Computed values

[HSE06] hexagonal La2O3 (P-3m1), N on O's site next to Si on La's site, charge +1, spin 1/2, on the O site with 6 La at a mean 2.73 Å, about Cs symmetry, nucleus: La with 6 O at 2.37 to 2.68 Å and 1 N at 2.69 Å, 2.69 Å from the atom with the most spin, mean of 2 alike (remark: this charge is never the stable one; the isotropic part lacks core polarization): ¹³⁹La A-tensor principal component (smallest in magnitude) = -10.0 MHz, intermediate-magnitude principal value of the ¹³⁹La hyperfine tensor = -17.7 MHz, eigenvalue of the ¹³⁹La hyperfine interaction tensor with the largest absolute value = -20.8 MHz
[r²SCAN on r²SCAN+rVV10 geometries] slab model of the orthorhombic Pca21 HfO2 (111) surface (free-standing, 6 cation layers), polar axis c, 1×2 cell, with 2 × (OH⁻ added on the positive face and H⁺ added on the negative face), doped with 2 Al for Hf and 1 O vacancy per 90 Å² cell, dopants in the outermost cation layer at the polarization's negative face (remark: the same calculation in r2SCAN+rVV10 missed its lab check; includes a lasting rearrangement of the host): Al segregation energy ΔE_seg (mid-film reference, negative when energetically preferred) = -1.113 eV per Al
[optB88-vdW//rev-vdW-DF2] elementary step HI* → H* + I* over the silicon-terminated (112) facet of tetragonal WSi2 with fluorine preadsorbed at 14.5 atoms nm⁻², 1.24 nm² cell (remark: the same calculation in rev-vdW-DF2 missed its lab check on clean surfaces' barriers; the surface itself rearranges; the layer rearranges into a lower form than its reference; the layer has a lower arrangement that the search missed; counts from the reactant's rearranged layer; the top may be too high, as its layer is in a higher form than the reactant's; may include a further rebuilding of the surface): forward activation barrier from the adsorbed reactant = 0.65 eV
[PBEsol on HSE06 geometries] slab of Al0.25Ga0.75N with Si3N4-covered polar faces, N dangling bond (backed by two Ga and one Al) (charge +1; 0.6 Å into the Al0.25Ga0.75N from the interface at the N face (000-1) of Al0.25Ga0.75N; nearest its centre are N at 0.0 Å, Si at 1.8 Å and Al at 1.9 Å) in a stack (remark: atoms' shifts narrowly missed their lab check; one small model of the interface; the defect has rebonded away from its first site): initial-state contribution to the defect-induced N 1s binding-energy shift ΔEB of an individual atom 3.2 Å from the defect center (algebraically largest of 3 distinct shifts at that distance) = 0.49 eV, mean initial-state N 1s core-electron binding energy shift (ΔCEBE) induced by the defect on 2 atoms lying 3.3 Å from its centre = 0.35 eV
[HISS] diamond cubic Si (Fd-3m), Ga on Si's site next to interstitial Ni, net spin 1 μB at charge 0 and 0 μB at charge -1 (remark: such values missed their lab check): Franck–Condon relaxation energy in charge state 0 after a vertical transition from charge state -1 = 0.13 eV, Huang–Rhys factor in charge state 0, starting from the geometry of charge state -1 = 6.4, ħω_eff, charge state q = 0, along the 0/-1 configuration coordinate = 20 meV, Franck–Condon relaxation energy in charge state -1 after a vertical transition from charge state 0 = 0.13 eV, Huang–Rhys factor in charge state -1, starting from the geometry of charge state 0 = 6.2, ħω_eff, charge state q = -1, along the 0/-1 configuration coordinate = 21 meV
[r2SCAN] titanium monocarbide (Fm-3m), rhenium interstitial migration: net Bader charge of the Re atom in the transition state = 0.69 e, Re magnetic moment at the saddle point = 0 μB, saddle-point relaxation volume = 28.3 Å3, shortest Re-C interatomic distance at the saddle point = 1.90 Å, shortest Re-Ti interatomic distance at the saddle point = 2.19 Å
[PBEsol on HSE06 geometries] gallium(III) arsenide, Se_As–V_Ga pair, charge 0, spin 1, about Cs symmetry, nucleus: As with 3 Ga at 2.44 to 2.46 Å, with the most spin, mean of 2 alike (remark: the ground state is unsure; the isotropic part lacks core polarization; in a test radical the isotropic part was over 25% off the all-electron value): isotropic hyperfine coupling to arsenic-75 = 126 MHz, axial hyperfine interaction parameter b for ⁷⁵As (where A∥ = a + 2b) = 46.8 MHz
[LDA] Be-Ge co-doped wurtzite GaN with 4.17% Be and 4.17% Ge on the cation sites, stress-free, one quasi-random Ga44Be2Ge2N48 cell, single domain (remark: not checked against measurements): piezoelectric modulus e33 = 0.77 C/m², piezoelectric modulus e31 = -0.45 C/m², piezoelectric modulus e15 = -0.30 C/m², e31,f = -0.63 C/m²
[ωB97M-V/SMD//B3LYP-D4] second transition state of the Si-N bond-breaking wet-etch reaction between aqueous HF and SiF3-NHSi(NH2)3 (SiN_x cluster model), 3 further explicit waters, etchant at 1 mol/L, associative path; at this point: Si-O forms: Wiberg bond index of the Si–N bond to the leaving group = 0.70, intrinsic atomic orbital (IAO) charge on the Si center = 1.98 e, leaving N atom charge (IAO) = -1.19 e, Wiberg bond index of the forming Si–O bond = 0.10
[r²SCAN on HSE06 geometries] monoclinic HfO2 (P21/c), C on O's site next to Ta on Hf's site, charge +2, spin 1/2, on the O site with 3 Hf at a mean 2.08 Å, about C1 symmetry, nucleus: C with 1 O at 1.44 Å, 1 Ta at 2.05 Å and 1 Hf at 2.28 Å, part of the defect and with the most spin: Voronoi spin population of the atom = 0.677 electrons
[rev-vdW-DF2//r²SCAN+rVV10] bulk SrF2 (Fm-3m), etch reaction SrF2(s) + 2 CO(g) → SrF2(CO)2(g) (remark: only r2SCAN+rVV10 has a lab check's verdict): ΔE_overall per atom removed = 3.58 eV
[r²SCAN-D4//ωB97X-D3(BJ)] gas-phase ion-pair formation e⁻ + MnCp(CO)(OH2) → MnCp(OH2)⁻ (as loosely held pieces) + CO⁺ + e⁻ (remark: not checked against measurements; a ground state's spin is unsure): thermodynamic threshold energy at 0 K = 14.49 eV
[r2SCAN] non-crystalline Ga-Zn oxide of metal composition Ga:Zn = 1:1, Zn atom (bonded to 4 O; 2.53 Å from the defect) (the higher in shift of 2 such) at an O vacancy holding two H (charge +2; as one H on metal and a hydroxyl; the missing O was bonded to 1 Ga and 2 Zn; nearest metals Ga at 1.7 Å, Zn at 2.1 Å, Zn at 2.1 Å, Zn at 2.9 Å and Zn at 3.8 Å) (remark: not checked against measurements; a learned potential made the glass; without the cell's charged background, about 0.2 eV higher per unit of positive charge; with the core hole its sign may differ): initial-state ΔBE(Zn 1s) vs. the Zn mean in the defect-free film = 0.53 eV, Zn 1s binding energy shift in the initial-state approximation, relative to the same atom without the defect = 0.62 eV
[r2SCAN] amorphous In-Ga-Zn oxide (In:Ga:Zn = 2:1:3), O atom (bonded to 1 In and 3 Ga; to 1 In and 2 Ga without the defect; 3.89 Å from the defect) at an O vacancy (charge 0; the missing O was bonded to 2 In and 1 Zn; nearest metals Zn at 1.3 Å, In at 2.1 Å, In at 2.2 Å, Ga at 2.9 Å and Ga at 3.0 Å) (remark: not checked against measurements; a learned potential made the glass; with the core hole its sign may differ): initial-state ΔBE(O 1s) vs. the O mean in the defect-free film = 0.70 eV, O 1s binding energy shift in the initial-state approximation, relative to the same atom without the defect = 0.23 eV
[HSE06 on r²SCAN+rVV10 geometries] Tm-doped monoclinic ZrO2 (P21/c) with Tm on 18.8% of cation sites and charge-compensating vacancies on 4.69% of O sites, stress-free, one quasi-random Zr26Tm6O61 cell (remark: not checked against measurements; the polar phase is strongly distorted; the monoclinic phase is strongly distorted): total energy difference with respect to the polar Pca2_1 polymorph = -30.1 meV per formula unit
[r2SCAN] non-crystalline Ga-Zn oxide of metal composition Ga:Zn = 1:5, H atom (of a hydroxyl; nearest O at 1.008 and 1.56 Å; its O has Zn at 1.99 Å (which has 4 O), Zn at 2.00 Å (5 O), Zn at 2.07 Å (5 O)) at interstitial H (charge +1; as a hydroxyl; nearest metals Zn at 2.4 Å, Zn at 2.5 Å, Zn at 2.5 Å, Zn at 2.6 Å and Zn at 2.8 Å) (remark: such values missed their lab check, which had only other elements; a learned potential made the glass; includes a lasting rearrangement of the glass): ²H quadrupolar coupling constant (C_Q) = 0.171 MHz, ηQ = 0.04
[PBEsol ΔSCF on r²SCAN geometries] diamond-cubic Ge (Fd-3m), S on Ge's site next to a vacancy of Ge, at the measured lattice, charge 0, atom: Ge with 3 Ge at 2.49 to 2.50 Å, 2.0 Å from the defect (remark: such values missed their lab check; the ground state's spin is unsure; one k-point can split like atoms by about 0.3 eV): Ge 2p core-level shift relative to the perfect crystal = -0.69 eV
[harmonic transition-state theory on r²SCAN+rVV10//rev-vdW-DF2] elementary step I2_ads → 2 I_ads at the Al-terminated Ni2Al3(10-11) surface (remark: the same calculation in rev-vdW-DF2 missed its lab check on barriers; no saddle, as the path falls straight to the products; a reactant or product has no intact minimum): base-10 logarithm of the per-site reverse rate constant in s⁻¹ at 300 °C and unit coverages = -14.0
[harmonic transition-state theory on r²SCAN+rVV10//rev-vdW-DF2] surface reaction cyclo[CCHCHCHCH](ads) → cyclo[CCCHCHCH](ads) + H(ads) on Rh(100) (remark: the same calculation in rev-vdW-DF2 missed its lab check on barriers): log10 kf(200 °C) in s⁻¹ = 8.0, log10 kf(300 °C) in s⁻¹ = 9.0, log10 kf(400 °C) in s⁻¹ = 9.6, base-10 logarithm of the per-site reverse rate constant in s⁻¹ at 300 °C and unit coverages = 8.2
[LAK on r²SCAN geometries] non-crystalline In-Zn oxide of metal composition In:Zn = 1:3, Zn atom (neighbours O at 1.94, 2.02 and 2.06 Å; H at 1.74 Å; nearest metal Zn at 2.75 Å; 1.74 Å from the defect) at an O vacancy holding one H (charge -1; as H on metal; the missing O was bonded to 1 In and 3 Zn; nearest metals Zn at 1.9 Å, Zn at 2.1 Å, Zn at 2.1 Å, In at 2.2 Å and Zn at 3.1 Å) (remark: such values missed their lab check; a learned potential made the glass; it may ionize in a larger cell; metals trap two of the electrons, and in HSE06 such forms are almost never as stable as charge +1): ⁶⁷Zn NQCC (C_Q) = -18.4 MHz, ηQ = 0.25
[harmonic transition-state theory on RPBE//rev-vdW-DF2] cleavage of H from cyclo[CCH2CHCHCHCH2CH2CH]*, yielding cyclo[CCHCH2CH2CHCHCHCH]* and H*, on the (101) facet of Al/Cu-terminated θ-CuAl2: log10 kf(200 °C) in s⁻¹ = 2.2, log10 kf(300 °C) in s⁻¹ = 4.1, log10 kf(400 °C) in s⁻¹ = 5.4, base-10 logarithm of the per-site reverse rate constant in s⁻¹ at 300 °C and unit coverages = 5.3
[transition-state theory on rev-vdW-DF2//r²SCAN+rVV10] clean InP(001) with the (2×4) mixed-dimer reconstruction, reaction CCl4(g) → CCl3* + Cl* (dissociative adsorption; CCl3 goes to the P atom and Cl to the In atom) at the two atoms of one dimer (bare In and bare P), 2.77 nm² cell (remark: r2SCAN+rVV10 missed its lab check on barriers): common logarithm of the barrier-crossing frequency per free site, in s⁻¹, from the gas at 1 Torr and 400 °C = 2.5, common logarithm of the barrier-crossing frequency per free site, in s⁻¹, from the gas at 1 Torr and 550 °C = 2.6, common logarithm of the barrier-crossing frequency per free site, in s⁻¹, from the gas at 1 Torr and 700 °C = 2.7, log10 k (s⁻¹) for barrier crossing from the adsorbed state, 400 °C = 10.7, log10 k (s⁻¹) for barrier crossing from the adsorbed state, 550 °C = 11.1, log10 k (s⁻¹) for barrier crossing from the adsorbed state, 700 °C = 11.4
[HSE06 ΔSCF on r²SCAN+rVV10 geometries] hydroxylated monoclinic ZrO2(-111), with 4.5 bridging OH per nm², I atom (bonded to Hf, and to Zr of the surface; accepting an H bond from O; one of 2 alike) of intact adsorbed HfI4, coverage 0.75 per nm² (remark: not checked against measurements; a bond of the surface opens): ΔBE(I 3d5/2) vs. I bonded to Hf in HfI4(g) = -2.32 eV
[PBEsol on rescaled r²SCAN geometries] tungsten (Pm-3n), B at a vacancy trap site, the lowest of the inequivalent W sites, B next to 8 W, including the vacancy's formation, B taken from B2H6 with release of H2 (remark: not checked against measurements): solution energy E_sol excluding zero-point energy = 2.41 eV, ZPE-corrected solution energy (ZPE from r2SCAN) = 2.04 eV